{"compound": "SrCa8Pd6", "space_group": "R-3, rhombohedral", "system": "(0001) surface, 12.0 Å film", "method": "SCAN+rVV10", "WF [eV]": 2.6}
{"compound": "ScTiCo4Ga6", "space_group": "Amm2", "method": "r²SCAN", "average distance from Ti to its 15 nearest neighbors [Å]": 2.944}